First-principles data

Compound, Case, Theory, Remark, Result
isolated slab with 12 metal-atom layers built from bulk P42/nmc ZrO₂ in the (112) orientation, "pristine surface, indexed using lattice parameters 3.6, 3.6 and 5.2 Å", r2SCAN+rVV10, not checked against measurements; the k-mesh can miss a band edge, IP (average of both sides) 6.33 eV; E_vac − E_CBM averaged over both faces 2.40 eV; theoretical band-gap energy (counting any surface states) 3.93 eV
"slab model of the orthorhombic Pca21 HfO₂ (111) surface (free-standing, 2 cation layers)", "polarized along c, with OH⁻ and H⁺ bound to the positive and negative surfaces respectively, each at a coverage of 1 per 45 Å²", HSE06 on r2SCAN+rVV10 geometries, this method missed its lab check; sensitive to the arrangement of H; the k-mesh can miss a band edge, IE from the bulk valence band edge (P⁺ face) 8.10 eV; IE from the bulk valence band edge (P⁻ face) 7.27 eV